Simulation summary

Compound	Space group	System	Method	Remark	Result
Mo4SSe3Te4	P1	neutral Mo vacancy (next to 2 S, 2 Se and 2 Te), 24-atom cell, from the pure elements	HSE06	doubtful: it includes the strain energy of another functional's geometry	E$_{f}$ 4.7 eV
RuCo2CuAl4	P4/mmm	Au substituting for Co (site 1 of 2), 1 in 8	OFR2	doubtful: it includes the strain energy of another functional's geometry	ΔE$_{sub}$ 0.7 eV
monoclinic BiIn$_{2}$S$_{4}$Sb	P2/m, No. 10	-	HSE06	-	electronic DOS in a window of about ±0.4 eV centered on the Fermi energy 0.138 states/eV per atom
trigonal PtSe$_{8}$Sn$_{2}$Ta	P3m1, No. 156	-	rVV10	-	elastic constant C$_{33}$ 37.66 GPa; elastic constant C$_{44}$ 11.24 GPa; isotropic Poisson ratio (VRH) 0.278
tetragonal Ta$_{3}$W$_{4}$	I4/mmm, No. 139	neutral V$_{\mathrm{Ta}}$ defect (14-fold site), calculated in a cell of 35 atoms	r2SCAN	-	average nearest-neighbor outward relaxation at the defect site -0.025 Å; maximum host-atom displacement 0.091 Å
rhombohedral Mo$_{7}$Nb	R$\bar{3}$m, No. 166	neutral Mo$_{\mathrm{Nb}}$ defect, calculated in a cell of 32 atoms	r2SCAN	-	electronic DOS in a window of about ±0.4 eV centered on the Fermi energy 0.536 states/eV per atom
orthorhombic La$_{5}$OSi$_{3}$	Fmmm, No. 69	neutral V$_{\mathrm{La}}$ defect (14-fold site), calculated in a cell of 36 atoms	r2SCAN	-	electronic DOS in a window of about ±0.4 eV centered on the Fermi energy 0.665 states/eV per atom
hexagonal Pt$_{2}$Si$_{3}$	P6$_{3}$/mmc, No. 194	Pb$_{\mathrm{Pt}}$ defect, doped with 25% lead	WC	-	electronic DOS in a window of about ±0.4 eV centered on the Fermi energy 0.306 states/eV per atom